DFT results

HfNb2CN2 (001) surface (Immm, No. 71), 9.4 Å thick / PBEsol / near-Fermi-level density of states (DOS, window half-width ≈ 0.2 eV) 0.366 states/eV per atom
SrSi2 (P-3m1), (11-20) surface, 4.0 Å film / vdW-DF-cx (remark: doubtful) / near-Fermi-level density of states (DOS, window half-width ≈ 0.2 eV) 0.388 states/eV per atom
FePt2Ni (110) surface (P4/mmm, No. 123), 5.8 Å thick / PBE / near-Fermi-level density of states (DOS, window half-width ≈ 0.2 eV) 1.362 states/eV per atom / spin polarisation near the Fermi level -49.54 % / largest atomic spin magnetic moment 3.191 μ_B
cobalt(II) selenide (CoSe) (P63/mmc, No. 194), (10-10) surface plane, 9.2 Å thick / PBE / near-Fermi-level density of states (DOS, window half-width ≈ 0.2 eV) 0.953 states/eV per atom
HfSTe (P3m1), sheet, 1 layer / LDA+SOC / near-Fermi-level density of states (DOS, window half-width ≈ 0.2 eV) 0.241 states/eV per atom
TiTaC2 (11-20) surface (R-3m, No. 166), 6.2 Å thick / PBEsol / near-Fermi-level density of states (DOS, window half-width ≈ 0.2 eV) 0.579 states/eV per atom
NiCuZn2 (Pmmm), (110) surface, 6.3 Å film / r2SCAN / near-Fermi-level density of states (DOS, window half-width ≈ 0.2 eV) 0.430 states/eV per atom
CoCu (11-20) surface (P-6m2, No. 187), 6.1 Å thick / PBEsol / near-Fermi-level density of states (DOS, window half-width ≈ 0.2 eV) 1.122 states/eV per atom / spin polarisation near the Fermi level -72.00 % / largest atomic spin magnetic moment 1.839 μ_B
NbWS2Te2 (Cm, No. 8) / r2SCAN+D3(BJ) / near-Fermi-level density of states (DOS, window half-width ≈ 0.2 eV) 0.601 states/eV per atom
AuCu3-type YSn3 (111) surface, 10.7 Å thick / PBE (remark: doubtful) / near-Fermi-level density of states (DOS, window half-width ≈ 0.2 eV) 0.471 states/eV per atom
elemental silver (Ag) (R-3m, No. 166), (0001) surface plane, 7.3 Å thick / WC+SOC (remark: doubtful) / near-Fermi-level density of states (DOS, window half-width ≈ 0.2 eV) 0.310 states/eV per atom
CdSiAs2 (R3m) / PBE / near-Fermi-level density of states (DOS, window half-width ≈ 0.2 eV) 0.297 states/eV per atom / mean carrier speed at the Fermi energy 3.675 10⁵ m/s